compound	space group	system	method	calculated band gap [eV]
OsP4Si4	P1	uniaxially strained by +1.5% along [010]	HISS	2.5
AgAl4	R-3m	-	HSE06	0.0
Pb4S4TeZn	Imm2	-	HSE06	0.7
NbCu	Pmmn	-	LDA	0.0
chalcopyrite BCuSe2	I-42d	-3% (100) biaxial strain	r²SCAN	1.5
Cl6Rb3Y	R-3	with the lattice vectors of Rb3YBr6	LDA	4.8
Ru2Y3Zn	P4/mmm	-	LDA	0.0
CdPbSSe	P3m1	-	HSE06	1.5